At the PBE level, monoclinic Cd2ZnHgS2Se2 in Pm (periodic 2/2 multilayer) shows a density of 5.609 g/cm³, a mean distance to the nearest neighbour of 2.523 Å, a lattice constant a of 8.433 Å, a lattice constant b of 4.191 Å, a lattice constant c of 11.94 Å and a β of the conventional cell of 90.34 °.
At the r2SCAN level, Ag3Au3Sn2 in P-6m2 shows a lattice constant a of 6.100 Å, a lattice constant c of 4.718 Å, a density of 12.58 g/cm³, a mean distance to the nearest neighbour of 2.934 Å and a mean distance from Sn to its 12 nearest neighbours of 3.008 Å.
According to r2SCAN, monoclinic Zn6SSe5 in Cm has a hole mass (harmonic mean over directions) of 0.299 m_e.
At the LDA (VWN) level, an isolated sheet of VSSe (bilayer, one layer rotated by 180°, Se directly above Se) shows a density of states within about 0.2 eV of the Fermi level of 0.849 states/eV per atom and a largest spin moment on one atom of 0.000 μB.
According to rev-vdW-DF2, a sheet of GeSb2Te4 (remark: doubtful) has an electron affinity of 4.38 eV.
At the rev-vdW-DF2 level, an isolated sheet of WSeTe (bilayer, one layer rotated by 180°, Te at the hollow site) (remark: doubtful) shows an ionization potential of 5.51 eV.
At the HSE06 level, an isolated sheet of molybdenum disulphide (parallel bilayer, S-on-S stacking) shows a calculated band gap of 2.19 eV.
At the PBEsol level, L10 NiPd in P4/mmm (1 + 1 superlattice) shows a density of states within about 0.4 eV of the Fermi level of 1.497 states/eV per atom, a spin polarisation near the Fermi level of -57.22 %, a largest spin moment on one atom of 0.774 μB, a Drude plasma energy (mean over directions) of 7.083 eV, a Drude plasma energy (in the basal plane) of 7.115 eV and a Drude plasma energy (along c) of 7.021 eV.
According to PBE+D3, an isolated sheet of Sb2SeTe2 (parallel-stacked bilayer, Se on top of Sb) (remark: doubtful) has an ionization potential of 4.22 eV.
At the PBE+D3(BJ) level, an isolated sheet of BiSbS3 (parallel-stacked bilayer, S on top of Bi) (remark: doubtful) shows an ionization potential of 5.96 eV.
According to r2SCAN, hexagonal TiWSe4 in P-6m2 has a density of states within about 0.4 eV of the Fermi level of 0.286 states/eV per atom.
At the PBEsol level, Mg2SeS in P4/nmm (2 + 2 superlattice) shows a volume of 18.8 Å³/atom.
At the PBEsol level, monoclinic Ag2Cu2NiPdSn2 in Pm (periodic 1/1 multilayer) shows a density of states within about 0.4 eV of the Fermi level of 0.394 states/eV per atom.
At the PET-OMat-S (machine-learned potential) level, hexagonal LaYGe4 in P6/mmm (periodic 1/1 multilayer) shows an elastic constant C11 of 73.75 GPa, an elastic constant C12 of 88.52 GPa, an elastic constant C13 of 34.97 GPa, an elastic constant C33 of 88.56 GPa and an elastic constant C44 of 23.34 GPa.
According to PBE+D3(BJ), hexagonal WMoSe2S2 in P-6m2 (periodic 4/4 multilayer) has a hole mass (harmonic mean over directions) of 0.827 m_e, a shear modulus (Hill average) of 45.45 GPa, a Young's modulus (Hill average) of 109.4 GPa, an elastic constant C11 of 218.2 GPa, an elastic constant C12 of 46.06 GPa and an elastic constant C13 of 12.78 GPa.
At the PBE+D3(BJ) level, tetragonal ZnSnO2 in P4mm (periodic 1/1 multilayer) shows a calculated band gap of 1.46 eV.